DFT results

crystal  space group  system  theory  remark  result
Ti2RuRh  Fm-3m  neutral interstitial H, 32-site supercell, all Δμ = 0 relative to the elemental phases  MACE-MPA-0 (machine-learned potential)  -  E_form 0.15 eV
Pt3Ni4  R3m  -  OFR2  -  mean density of states in a window of roughly ±0.4 eV centred on E_F 1.263 states/eV per atom; spin polarisation in the vicinity of the Fermi level -54.42 %; largest on-site spin moment 0.870 Bohr magnetons
Pb3CdS4  Imm2  (100) surface, 10.1 Å film  HSE12+SOC  -  calculated direct band gap 1.599 eV
(100)-oriented BaAg3Sn surface  I4mm  slab thickness = 7.4 Å  PET-MAD-S 1.6 (machine-learned potential)  -  surface energy σ 0.70 J/m^2
K3NaAu2Bi2  Pm  Zn substituting for Au, 1 in 8  DFT-HSE06  -  calculated HOMO-LUMO energy gap ΔE_HL 0.000 eV
(010)-oriented GaAlAsSb surface  Pmm2  slab thickness = 14.6 Å  HISS  -  calculated direct band gap 1.705 eV
Ti2V13W12  Cm  far pair  HISS  -  mean density of states in a window of roughly ±0.4 eV centred on E_F 0.834 states/eV per atom
HfTa2AlC4  P1  -  DFT (LDA)  -  calculated energy gap 0.00 eV
In4Al2NP5  Pm  neutral P interstitial, 24-site supercell, all Δμ = 0 relative to the elemental phases  DFT-r2SCAN  -  E_form 1.97 eV
VFe4S4  I4/m  -  MACE-MPA-0 (machine-learned potential)  -  stiffness matrix element C44 22.08 GPa; highest Gamma-point phonon wavenumber of the calculated cell 330.4 cm^-1; ΔE_mix vs. I4/m V5S4 and I4/m Fe5S4 20.35 meV per atom; ν_VRH 0.262
Rb2CdSn  Cmcm  neutral Rb interstitial, 32 atoms per supercell  DFT-HSE06  doubtful  net spin magnetic moment per cell 1 Bohr magnetons
LaRuSn  -  (001) film, about 10 Å thick (on the ordered crystal's own axes)  DFT-PBEsol  -  mean density of states in a window of roughly ±0.2 eV centred on E_F 0.470 states/eV per atom
(001)-oriented Hf4AuS8 surface  F-43m  slab thickness = 10.4 Å  WC  -  WF 4.78 eV
Ca2AsI  R-3m  (11-20) surface, 4.3 Å film  AM05  doubtful: it includes the strain energy of another functional's geometry  surface energy σ 0.58 J/m^2
α-lithia  -  Ge on the O site, 1/16 substitution  SCAN  doubtful: it includes the strain energy of another functional's geometry  substitutional energy 10.76 eV
Sc4S  R-3m  -  HSE12s  -  calculated energy gap 0.00 eV